DFT results

Task: estimate the DFT (r2SCAN) result for tetragonal Pa2MoSi2 (P4/mbm, No. 127).
Answer: interband ε2 (0.5 eV) 91, interband ε2 (0.75 eV) 57, interband ε2 (1 eV) 58, interband ε2 (1.25 eV) 38, interband ε2 (1.5 eV) 31 and interband ε2 (2 eV) 25

Q: What does DFT (r2SCAN) give for tetragonal CuAg4Au4 (I4/mmm, No. 139)?
A: The interband ε2 (0.5 eV) is 91, the interband ε2 (0.75 eV) is 25, the interband ε2 (1 eV) is 10, the interband ε2 (1.25 eV) is 5.0, the interband ε2 (1.5 eV) is 2.9 and the interband ε2 (2 eV) is 1.8.

Task: estimate the DFT (r2SCAN) result for HfCuGa (P-6m2).
Answer: interband ε2 (3 eV) 11 and interband ε2 (5 eV) 13

Task: estimate the DFT (r2SCAN) result for Ca2Pt4Ga3Ge (P-4m2).
Answer: interband ε2 (3 eV) 6.4 and interband ε2 (5 eV) 6.3

Task: estimate the DFT (r2SCAN) result for cubic Ni3CoS4 (P-43m, No. 215).
Answer: interband ε2 (3 eV) 6.7 and interband ε2 (5 eV) 3.9

Q: What does DFT (r2SCAN) give for orthorhombic Pd2InBi (Pbcm, No. 57)?
A: The interband ε2 (0.5 eV) is 145, the interband ε2 (0.75 eV) is 80, the interband ε2 (1 eV) is 47, the interband ε2 (1.25 eV) is 27, the interband ε2 (1.5 eV) is 20 and the interband ε2 (2 eV) is 13.

Task: estimate the DFT (r2SCAN) result for monoclinic Ni2PtCu2Zn2 (C2/m, No. 12).
Answer: interband ε2 (0.5 eV) 69, interband ε2 (0.75 eV) 47, interband ε2 (1 eV) 39, interband ε2 (1.25 eV) 32, interband ε2 (1.5 eV) 25 and interband ε2 (2 eV) 19

Q: What does DFT (r2SCAN) give for rhombohedral Sc2AsS (R-3m, No. 166)?
A: The interband ε2 (0.5 eV) is 3.0, the interband ε2 (0.75 eV) is 1.0, the interband ε2 (1 eV) is 0.68, the interband ε2 (1.25 eV) is 0.94, the interband ε2 (1.5 eV) is 2.3 and the interband ε2 (2 eV) is 5.1.